formula, case, theory, remark, initial-state O 1s binding-energy shift (relative to its element's mean in the defect-free film) [eV], initial-state O 1s binding-energy shift (relative to the same atom without the defect) [eV]
amorphous Ga-Zn oxide (Ga:Zn = 1:1), "O atom (bonded to 1 Ga and 3 Zn; 3.03 Å from the defect) at an O vacancy (charge +2; the missing O was bonded to 2 Ga and 2 Zn; nearest metals Ga at 2.2 Å, Zn at 2.4 Å, Zn at 2.5 Å, Ga at 2.6 Å and Ga at 3.2 Å)", r²SCAN, "not checked against measurements; a learned potential made the glass; without the cell's charged background, about 0.2 eV higher per unit of positive charge; with the core hole its sign may differ", 0.47, 0.22